First-principles data

1. In4GaP3As2 (space group R3m), +3% uniaxial strain along [11-20], other dimensions held: MACE-MPA-0 (machine-learned potential) (remark: without LO-TO splitting) highest Γ-point phonon frequency 321 1/cm